Computed values

| Crystal | Space group | Case | Functional | Remark | ΔHf [eV/atom] | measured |
|---|---|---|---|---|---|---|
| cubic perovskite BaCrO3 | - | - | RPA@r²SCAN | not the ground state | -2.5 | - |
| scandium(III) selenide (Sc2Se3) | Fddd | - | vdW-DF3-opt2 | doubtful: it includes the strain energy of another functional's geometry | -1.8 | - |
| TaV3C4 | Pm-3m | - | r²SCAN-L | - | -0.6 | - |
| TaCrSiC3 | P3m1 | - | LAK | doubtful: it includes the strain energy of another functional's geometry | 0.1 | - |
| VOs | Pm-3m | - | PBEsol | - | -0.2 | - |
| Mg2Cd2TeS3 | Cm | - | HSE06 | - | -1.1 | - |
| Cu2AlGaO4 | P-6m2 | 2 + 2 superlattice | r2SCAN | - | -1.9 | - |
| InGaAs2O8 | C2 | - | MACE-MPA-0 (machine-learned potential) | - | -1.6 | - |
| Mo3S3Se2Te | Cm | - | rVV10 | - | -0.7 | - |
| Ga2Al2BAs5 | R3m | - | PBEsol+D3(BJ) | doubtful: it includes the strain energy of another functional's geometry | -0.1 | - |
| Cd2SnGeAs4 | I-42m | - | LDA | - | 0.0 | - |
| RbAsTe2 | R3m | - | LAK | doubtful: it includes the strain energy of another functional's geometry | -0.3 | - |
| Ni2MnCu | C2/c | - | r2SCAN | not the ground state | 0.0 | - |
| SnGe3Si6 | I-4m2 | - | LAK | doubtful: it includes the strain energy of another functional's geometry | 0.1 | - |
| MgHgSe2 | Pmn2_1 | - | PBEsol | - | -0.7 | - |
| Ti2VSi2 | P4/mbm | - | PBEsol | - | -0.8 | - |
| BaAuZn2Sn | I4mm | - | r²SCAN+SOC | - | -0.5 | - |
| AlB5P5As | Pm | - | AM05 | doubtful: it includes the strain energy of another functional's geometry | -0.2 | - |
| K2NaI2Br | Immm | - | PBEsol | - | -1.6 | - |
| PdCo8 | I4/mmm | - | PET-OMat-S (machine-learned potential) | - | 0.0 | - |
| K2NaBi | P6_3/mmc | - | r²SCAN-L | - | -0.5 | - |
| Hf5C2Ge2Sn | R3m | - | optB88-vdW | - | -0.2 | - |
| TiRhCu2 | I4/mmm | - | HSE06 | - | -0.5 | - |
| Cu3Ni4Ge2 | P-3m1 | - | PBEsol | - | -0.2 | - |
| ScInSSe | R3m | - | r2SCAN | doubtful: it includes the strain energy of another functional's geometry | -1.4 | - |
| Ag2HfBr4Cl2 | C2/m | - | rVV10 | - | -1.2 | - |
| WAl5 | P6_322 | - | LDA | doubtful: it includes the strain energy of another functional's geometry | -0.2 | - |
| GaAl3N3P | P3m1 | - | BEEF-vdW | - | -0.8 | - |
| silver cadmium iodide (Ag2CdI4) | P-42m | - | LDA | - | -0.6 | - |
| Cs3AuCl2 | I4/mmm | - | r2SCAN | - | -1.6 | - |
| gallium antimonide (GaSb) | P4_2/mnm | - | LDA | - | -0.1 | GaSb (F-43m): formation enthalpy = -41.86 kJ/mol (298 K) |
| TiZnB | P-3m1 | - | r²SCAN+rVV10 | - | -0.6 | - |